{"formula": "cubic Mn3Pt", "sg": "Pm-3m, No. 221", "case": "(3 1 1)-oriented surface, 6.5 Å thick film", "xc": "DFT-HSE06", "remark": "doubtful: it includes the strain energy of another functional's geometry", "surface energy per unit area [J m-2]": -0.12}
{"formula": "CaPtGa", "sg": "P-6m2", "xc": "DFT-PBEsol", "Debye characteristic temperature from elastic data [K]": 204.5}
{"formula": "wurtzite-derived Zn2SbN3", "sg": "Cmc21, No. 36", "xc": "DFT-PBEsol", "volume per atom [Å³/atom]": 12.9}
{"formula": "Zn2AlGa3Se8", "sg": "R-3m", "xc": "MACE-MPA-0+D3(BJ) (machine-learned potential)", "Voigt–Reuss–Hill shear modulus [GPa]": 28.68, "Hill Young's modulus EH [GPa]": 76.67, "highest Γ-point phonon frequency of the simulation cell [cm^-1]": 322.5, "formation energy referenced to the Fd-3m phases of ZnGa2Se4 and ZnAl2Se4 [meV atom⁻¹]": -1.134, "isotropic Poisson ratio (VRH)": 0.337, "speed of sound (longitudinal, polycrystalline) [km/s]": 4.587}